Computed values

With r²SCAN, we obtain for LiMnZrF7 [#63] a largest spin moment on one atom of 4.640 μB.
Calculations on Li2Ti2MnO7 [#11] with r²SCAN yield a largest spin moment on one atom of 2.810 μB.
Calculations on GdFe2Ga9 [#191] with PBE+U yield a largest spin moment on one atom of 6.990 μB.
Calculations on HfTi2VO8 [P2] (+1.6% biaxial strain in the (010) plane) with WC yield a largest spin moment on one atom of 0.923 μB.